First-principles data

Compound & Symmetry & Theory & Effective mass of electrons [m_0] \\
\hline
monoclinic WMoS₃Se & C2/m & SCAN+rVV10 & 0.55 \\